DFT results

## Ag1 Bi1 O1 Se1 [P4/nmm, no. 129]
HSE06+D3(BJ) results
V/N: 18 A^3/atom

## Al2 B3 N5 [R3m, no. 160]
evGW0@PBEsol results
theoretical minimum vertical band gap: 5.364 eV